Computed values

compound & symmetry & case & method & result \\
\hline
Ru2 Si2 Sm1(103) surface & #129 & - & DFT-r2SCAN & WF 4.13 eV \\
monoclinic NiWO4(010) surface & - & on: cation & DFT-r2SCAN & energy of adsorption of H2O at a metal or metalloid ion site -0.98 eV; energy of adsorption of NH3 at a metal or metalloid ion site -1.24 eV; adsorption energy difference (H2O minus NH3) at a metal or metalloid cation site 0.26 eV \\